First-principles data

Calculations on TiAg2BaSe4 (I222) ((010) plane strained biaxially by -1%) with PET-MAD-S 1.6 (machine-learned potential) yield a total energy per atom referenced to zero strain of 0.868 meV/atom and a direction-averaged in-plane stress σ_ip (positive for tension) of -0.536 GPa. Calculations on Ti2Ta2Si3Ge (Pmm2) (+3.6% biaxial strain in the (001) plane, other dimensions held) with MACE-MPA-0 (machine-learned potential) yield a total energy per atom referenced to zero strain of 40.99 meV/atom and a direction-averaged in-plane stress σ_ip (positive for tension) of 10.77 GPa. With SevenNet-0 (machine-learned potential), we obtain for Mo5W2N7 (P-6m2) ((0001) plane strained biaxially by -2.25%) a total energy per atom referenced to zero strain of 21.60 meV/atom and a direction-averaged in-plane stress σ_ip (positive for tension) of -16.12 GPa. With rigid-ion Morse (force field), we obtain for NiCoO2 (R-3m) (uniaxial strain ∥ [0001]: +1.5%) (remark: doubtful: it relaxed to a cell whose proportions differ from the given one's by over 8%) a total energy per atom referenced to zero strain of 1.822 meV/atom and an axial stress under uniaxial loading (tensile positive) of 4.188 GPa.